DFT results

With r2SCAN meta-GGA, we obtain for AlO(OH) [Pca21] a net magnetic moment μ of 0.00 μB/atom.

Calculations on Co3MnO8 [Cmmm] with r2SCAN meta-GGA yield a maximum local magnetic moment of 2.34 μB, a magnetisation μ<sub>0M</sub> of 0.00 T, an absolute DOS spin polarization at E<sub>F</sub> of 100 % and a min(E<sub>non</sub>-FM) − E<sub>FM</sub> of -38 meV per magnetic atom.

Calculations on monoclinic AgO<sub>5</sub>TiV [P2<sub>1</sub>/c, No. 14] with r2SCAN meta-GGA yield a volume of 13.1 Å^3/atom.

Calculations on monoclinic CrF<sub>7</sub>Mo [P2<sub>1</sub>, No. 4] with r²SCAN+U yield a calculated direct gap E<sub>g</sub>^dir of 1.93 eV.

Calculations on triclinic Mg<sub>3</sub>NbO<sub>5</sub> [P1, No. 1] with r2SCAN meta-GGA yield a formation energy per atom of -2.90 eV atom⁻¹.

With r²SCAN+U, we obtain for NiIn2GeO6 [P1] a formation energy per atom of -1.76 eV atom⁻¹.

With r2SCAN meta-GGA, we obtain for Na6WO6 [R-3] a bulk modulus B<sub>0</sub> of 51 GPa.

Calculations on orthorhombic scandium oxybromide [Pmmn, No. 59] with r²SCAN+D4 yield a net magnetic moment μ of 0.00 μB/atom.

With r2SCAN meta-GGA, we obtain for hexagonal Ge<sub>2</sub>N<sub>4</sub>Ti [P6<sub>3</sub>/mmc, No. 194] (no spin) a mass density of 5.13 g/cm^3 and an atomization energy per atom of 5.05 eV atom⁻¹.

With G0W0@r²SCAN, we obtain for triclinic GeH<sub>3</sub>N<sub>2</sub>NaO<sub>3</sub>Rb<sub>4</sub> [P-1, No. 2] a calculated minimum direct gap minus fundamental gap from G0W0, excluding exciton binding of 0.00 eV.

With r²SCAN+U, we obtain for monoclinic F<sub>7</sub>FeNi<sub>2</sub> [C2/c, No. 15] a net magnetic moment μ of 0.00 μB/atom.

With r2SCAN meta-GGA, we obtain for InGe3N5 [P212121] a volume of 13.4 Å^3/atom.

With DFT (PBEsol), we obtain for tetragonal ordered ScVSn<sub>0.5</sub>Ge<sub>0.5</sub> [I4mm, No. 107] a shear modulus of 35 GPa and a modulus of elasticity of 95 GPa.

Calculations on rhombohedral F<sub>3</sub>InNa<sub>4</sub>O<sub>2</sub> [R-3m, No. 166] with r2SCAN meta-GGA yield a volume of 12.1 Å^3/atom.

Calculations on monoclinic AlFeN<sub>4</sub>ScV [Cm, No. 8] with r2SCAN meta-GGA yield a maximum local magnetic moment of 3.18 μB, a magnetisation μ<sub>0M</sub> of 0.00 T and an absolute DOS spin polarization at E<sub>F</sub> of 0.00 %.

With r2SCAN meta-GGA, we obtain for cubic Cr<sub>4</sub>CuS<sub>8</sub>V (110) [F-43m, No. 216] a specific surface energy of 0.88 J/m^2.

Calculations on orthorhombic Be<sub>23</sub>N<sub>22</sub>Si<sub>5</sub> [Pmm2, No. 25] with r2SCAN meta-GGA yield a bulk modulus B<sub>0</sub> of 239 GPa.

Calculations on tetragonal C<sub>4</sub>LuMn<sub>4</sub> (120) [I4/m, No. 87] with r2SCAN meta-GGA yield a specific surface energy of 1.83 J/m^2.

Calculations on rhombohedral BC<sub>3</sub>N [R-3m, No. 166] with r2SCAN meta-GGA yield a shear modulus of 107 GPa and a modulus of elasticity of 256 GPa.

Calculations on monoclinic Cs<sub>2</sub>Sb<sub>2</sub>Te<sub>5</sub>Zn [P2<sub>1</sub>/m, No. 11] with HSEsol yield a volume of 37.0 Å^3/atom.

With r2SCAN meta-GGA, we obtain for tetragonal copper aluminate (211) [I4<sub>1</sub>/amd, No. 141] a specific surface energy of 1.67 J/m^2.

Calculations on rhombohedral CuLuTe<sub>2</sub> [R-3m, No. 166] with r²SCAN+rVV10 yield a formation energy per atom of -0.80 eV atom⁻¹.

Calculations on trigonal Be<sub>2</sub>Co<sub>2</sub>FeSi [P-3m1, No. 164] with r2SCAN meta-GGA (remark: the magnetic order is undecided) yield a maximum local magnetic moment of 1.50 μB, a magnetisation μ<sub>0M</sub> of 0.25 T and an absolute DOS spin polarization at E<sub>F</sub> of 39 %.

Calculations on trigonal CaF<sub>6</sub>Mn<sub>2</sub> [P-3m1, No. 164] (double counting: following, bands: r2scan, kelvin: 600) with r²SCAN+DMFT at 600 K, paramagnetic yield a paramagnetic bandgap E<sub>g</sub> calculated with DMFT of 7.1 eV, a largest screened local moment along one axis from paramagnetic DMFT of 4.93 μB and a largest single-axis instantaneous local moment from dynamical mean-field theory of 4.94 μB.

Calculations on rhombohedral AlCo<sub>5</sub>Si<sub>2</sub> [R-3m, No. 166] with r2SCAN meta-GGA yield a maximum local magnetic moment of 1.83 μB, a magnetisation μ<sub>0M</sub> of 0.75 T, an absolute DOS spin polarization at E<sub>F</sub> of 47 % and a min(E<sub>non</sub>-FM) − E<sub>FM</sub> of 35 meV per magnetic atom.

With r2SCAN meta-GGA, we obtain for Tc4Os3Al [C2/m] a mass density of 14.56 g/cm^3, an E<sub>compound</sub> − E<sub>competing</sub> phases of 76 meV atom⁻¹, an atomization energy per atom of 6.78 eV atom⁻¹ and a Fermi-level density of states of 0.66 per eV per atom.

With r²SCAN+rVV10, we obtain for hexagonal HfS<sub>3</sub>Sr<sub>2</sub> [P6<sub>3</sub>/mmc, No. 194] a volume of 22.4 Å^3/atom.

Calculations on rhombohedral CCs<sub>3</sub>I<sub>2</sub> [R-3c, No. 167] with HSE06 hybrid DFT yield a calculated direct gap E<sub>g</sub>^dir of 3.23 eV.

Calculations on trigonal Zr3DyN2 [P-3m1, No. 164] with r2SCAN meta-GGA (remark: 4f moments left out) yield a net magnetic moment μ of 0.00 μB/atom.

Calculations on orthorhombic Sb<sub>2</sub>SnZn<sub>2</sub> (061) [Cmcm, No. 63] with r²SCAN+rVV10 yield a specific surface energy of 0.56 J/m^2.

With r²SCAN+U, we obtain for cubic Cu<sub>2</sub>MgO<sub>4</sub> [Fd-3m, No. 227] a m<sub>net</sub> per magnetic atom (spins free to rotate) of 2.00 μB.

Calculations on orthorhombic B<sub>4</sub>Fe<sub>2</sub>V (010) [Immm, No. 71] with r2SCAN meta-GGA yield a specific surface energy of 2.38 J/m^2.